Calculated properties

At the WC level, FeAl5Cd (Ama2) shows a density of electronic states g(E) within roughly 0.4 eV on either side of the Fermi level of 0.339 states/eV per atom.
At the PBEsol level, MgNi4As2 (P42/mnm) shows a density of electronic states g(E) within roughly 0.4 eV on either side of the Fermi level of 0.606 states/eV per atom, an isotropic shear modulus μ (Hill approximation) of 43.87 GPa, a Young's modulus E in the Hill approximation of 120.2 GPa, a C11 of 179.1 GPa, a C12 of 138.5 GPa and a C13 of 127.9 GPa.
At the MS1 level, hP12-WB2 shows a density of electronic states g(E) within roughly 0.4 eV on either side of the Fermi level of 0.256 states/eV per atom.
According to HSE06, Sc2AgAl2 (P4/mbm) has a density of electronic states g(E) within roughly 0.4 eV on either side of the Fermi level of 0.537 states/eV per atom.
At the r2SCAN+SOC level, O substituting for N (site 2 of 3) in Zr3Nb2MoN6 (P-6m2) (16.7% O) shows a density of electronic states g(E) within roughly 0.4 eV on either side of the Fermi level of 0.370 states/eV per atom.
According to LDA, a neutral Zn interstitial (Zn_{i}) in Cr4ZnGaS8 (I-4m2) (28-atom host supercell) has a density of electronic states g(E) within roughly 0.4 eV on either side of the Fermi level of 0.333 states/eV per atom, a spin polarization ratio near the Fermi energy of 17.47 %, a net magnetic moment of the simulation cell (spin only) of 24.48 μ_B and a largest on-site spin moment of 3.401 μ_B.
According to r²SCAN, Ca2Ni3ZnSi4 (C222) has a density of electronic states g(E) within roughly 0.4 eV on either side of the Fermi level of 0.422 states/eV per atom.
According to r²SCAN, a Ge substitutional on Ga (Ge_{Ga}) (12-fold site) in La3Ga3Al8 (Immm) (1-in-9 replacement) has a density of electronic states g(E) within roughly 0.4 eV on either side of the Fermi level of 0.348 states/eV per atom.
According to HSE06, a B substitutional on N (B_{N}) in Ba3FeN3 (P63/m) (1-in-12 replacement) has a density of electronic states g(E) within roughly 0.4 eV on either side of the Fermi level of 0.077 states/eV per atom, a spin polarization ratio near the Fermi energy of -15.58 %, a net magnetic moment of the simulation cell (spin only) of 1.999 μ_B and a largest on-site spin moment of 1.812 μ_B.
At the PBEsol level, a Ta substitutional on Nb (Ta_{Nb}) in Ba3Nb2O7 (I4/mmm) (1-in-4 replacement) shows a density of electronic states g(E) within roughly 0.4 eV on either side of the Fermi level of 0.243 states/eV per atom.
According to r²SCAN, a neutral Ru vacancy defect (Vac_{Ru}) (site 1 of 3) in Y2Ru3PtSi4 (P-4m2) (30-atom host supercell) has a density of electronic states g(E) within roughly 0.4 eV on either side of the Fermi level of 0.435 states/eV per atom.
According to HSE06, Nb2Ni (I4/mcm) has a density of electronic states g(E) within roughly 0.4 eV on either side of the Fermi level of 0.791 states/eV per atom.